Calculated properties

Crystal; Space group; Functional; Remark; Result
Al4PAs2Sb; R3m; MS0; -; harmonic mean of the directional hole effective masses 0.297 m₀
VHfCN; Pmn21; LDA; doubtful: it includes the strain energy of another functional's geometry; E_f -0.92 eV atom⁻¹